{"compound": "CoMo3Ni2Si3", "space_group": "Imm2, no. 44", "method": "r²SCAN+rVV10", "average volume per atom [Å^3/atom]": 14.2}